When Mg$_{2}$Ag$_{2}$CS (space group P4mm, #99) (on the lattice of Na2Mg2CS) is calculated with WC, the hole mass (harmonic mean over directions) is 0.321 m_e.

When Pt$_{3}$PdTe$_{4}$ (space group Cm, #8) is calculated with DFT-r2SCAN, the density of states within about 0.2 eV of the Fermi level is 0.490 states/eV per atom.

We ran PBE+D3(BJ) on Sn3S5Se (space group P3m1) and found that its hole mass (harmonic mean over directions) is 0.557 m_e.

When PdLiPt$_{3}$ (space group P2$_{1}$/m, #11) is calculated with SCAN (remark: doubtful: it includes the strain energy of another functional's geometry), the energy relative to the P2/m order is 23.50 meV/atom.

We ran DFT-PBE on Ta$_{2}$LiKO$_{6}$ (space group Cmmm, #65) and found that its bulk modulus is 144 GPa.

When Ge$_{3}$Si$_{3}$N$_{8}$ (space group C2, #5) (-2% biaxial strain in the (100) plane) is calculated with HSE06@PBE, the calculated smallest direct gap is 4.642 eV.

We ran DFT-PBEsol on PbSiGe$_{2}$ (space group Pmm2, #25) and found that its volume is 26.0 Å³ per atom.

We ran DFT-r2SCAN on a free-standing 2D crystal of tin disulfide (+3% biaxial strain in its plane) and found that its mean electron mass is 0.40 electron masses.

We ran MACE-MPA-0 (machine-learned potential) on Sn$_{2}$SbNbO$_{6}$ (space group Pmm2, #25) (remark: doubtful: it includes the strain energy of another functional's geometry) and found that its energy of formation is -1.72 eV per atom.

We ran LAK on TcReO$_{6}$ (space group P4/mmm, #123) and found that its density of states within about 0.2 eV of the Fermi level is 0.252 states/eV per atom.

We ran SevenNet-l3i5 (machine-learned potential) on Sn$_{2}$CGe (space group P$\bar{4}$m2, #115) and found that its elastic constant C44 is 20.44 GPa.

We ran PBEsol+D3(BJ)-ATM on Ca$_{2}$H$_{3}$AsO$_{6}$ (space group P$\bar{6}$2m, #189) (remark: doubtful: it includes the strain energy of another functional's geometry) and found that its energy of formation is -1.72 eV per atom.

We ran vdW-DF-cx on GaSc$_{2}$YN$_{4}$ (space group C2/m, #12) and found that its mean electron mass is 0.23 electron masses.

When HgCdSe$_{2}$ (space group P3m1, #156) (-4.5% biaxial strain in the (11-20) plane, other dimensions held) is calculated with DFT-PBEsol, the energy relative to the unstrained cell is 43.96 meV/atom and the mean in-plane stress, positive in tension is -5.121 GPa.

We ran DFT-PBEsol on HfSnTi2O8 (space group P2) and found that its mean electron mass is 1.23 electron masses.

We ran GW (G₀W₀@PBEsol) on Ge2OF2 (space group C2/m) and found that its calculated band gap is 4.65 eV.

When Sc$_{3}$InN$_{4}$ (space group Pmm2, #25) is calculated with DFT-PBEsol, the calculated band gap is 1.33 eV.

We ran DFT-PBEsol on SnGeS3Se (space group P1) (+1.5% biaxial strain in the (001) plane) and found that its volume is 26.6 Å³ per atom.

We ran DFT-PBEsol on barium monogermanide (space group Cmcm, #63) and found that its energy of formation is -0.63 eV per atom.

When Sn$_{2}$TiSSe$_{5}$ (space group P3m1, #156) is calculated with DFT (LDA), the energy of formation is -0.60 eV per atom.

When bismuth scandate (space group R3c, #161) (-0.5% biaxial strain in the (0001) plane) is calculated with mBJ (remark: doubtful), the hole mass (harmonic mean over directions) is 1.918 m_e.

We ran DFT-PBE on VTaO$_{4}$ (space group P$\bar{4}$2$_{1}$m, #113) (on the lattice of TaNbO4) and found that its net moment is 0.33 μB per atom.

We ran DFT-PBEsol on LiAlSe2 (space group Pna21) and found that its mean electron mass is 0.25 electron masses.

We ran r²SCAN+rVV10 on h-boron nitride (space group P6$_{3}$/mmc, #194) (at 4.5 GPa) and found that its mean electron mass is 0.43 electron masses.

When Zn$_{2}$ScSe$_{3}$F (space group P$\bar{6}$m2, #187) is calculated with DFT-PBEsol, the volume is 17.1 Å³ per atom.

When Ba3SrCo4O12 (space group Pm) (spins ferromagnetic) is calculated with DFT-PBE (remark: doubtful: it includes the strain energy of another functional's geometry), the energy of formation is -1.93 eV per atom.

When Au$_{5}$Ba (space group P6/mmm, #191) (+4.5% uniaxial strain along [1-100]) is calculated with DFT (LDA) (remark: doubtful: the k-mesh, or the interpolation on it, may be too coarse), the density of states within about 0.2 eV of the Fermi level is 0.434 states/eV per atom.

We ran DFT-PBE on Al$_{2}$RuCo (space group Fm$\bar{3}$m, #225) and found that its energy of formation is -0.63 eV per atom.

We ran DFT-PBEsol on MoMn2Si (space group Fm-3m) and found that its density of states within about 0.2 eV of the Fermi level is 0.479 states/eV per atom, its mean Fermi velocity is 2.306 10⁵ m/s, its shear modulus (Hill average) is 127.7 GPa, its Young's modulus (Hill average) is 333.3 GPa, its elastic constant C11 is 454.0 GPa and its elastic constant C12 is 200.4 GPa.

We ran DFT-r2SCAN on Al$_{2}$GaInAsSb$_{3}$ (space group Pm, #6) (+2% uniaxial strain along [010], other dimensions held) and found that its energy relative to the unstrained cell is 3.473 meV/atom and its uniaxial stress, positive in tension is 1.911 GPa.

When Ga$_{2}$PCl (space group P$\bar{6}$m2, #187) is calculated with GLLB-SC, the hole mass (harmonic mean over directions) is 2.057 m_e.

When Al$_{2}$YLuO$_{6}$ (space group R32, #155) (at 6 GPa) is calculated with DFT-PBE, the calculated band gap is 5.30 eV.